DFT (PBEsol) run on Al₄Se₃O₂ (C2/m, No. 12) finished: bulk modulus = 78 GPa
r2SCAN meta-GGA run on Mg₃HgSe₄ (P-43m, No. 215) finished: bulk modulus = 50 GPa